Calculated properties

With r²SCAN+rVV10, we obtain for Hg1 Li3 Mg2 (space group Amm2, no. 38) a degree of elongation of the equilibrium particle shape of 1.06, a flatness of the crystal's equilibrium form of 1.03, a fraction of the Wulff shape covered by the predominant {hkl} family of 18 %, a mean specific surface energy of the Wulff polyhedron of 0.79 J/m², an E_form (5 nm NP) of -0.079 eV/atom and a Wulff shape sphericity Ψ of 0.96.